DFT results

formula; space group; method; result
NaZn2Ta2F15; #167; r²SCAN; "density 4.58 g/cm³; energy above competing phases 33 meV/atom; cohesive energy 4.84 eV/atom"
AlSF; P42/mmc; GGA-PBEsol; "density 3.07 g/cm³; energy above competing phases 27 meV/atom"